zinc-blende HgTe, +3% uniaxial strain along [111], other dimensions held / DFT-PBEsol / energy relative to the unstrained structure 6.472 meV atom⁻¹ / uniaxial normal stress (compression negative) 1.996 GPa
SrPdH4 [Immm], +3% shear strain between [001] and [100] / DFT-PBEsol / energy relative to the unstrained structure 0.409 meV atom⁻¹ / shear stress σ_s 0.369 GPa
rhombohedral BaTiO3 [R3m], +0.5% uniaxial strain along [11-20] / DFT-PBEsol / energy relative to the unstrained structure 0.107 meV atom⁻¹ / uniaxial normal stress (compression negative) 0.786 GPa
ordered Cd0.25Hg0.75O [Pm], +2% biaxial strain in the (010) plane / rVV10 / energy relative to the unstrained structure 4.503 meV atom⁻¹ / half-trace of the in-plane stress tensor (compression negative) 2.078 GPa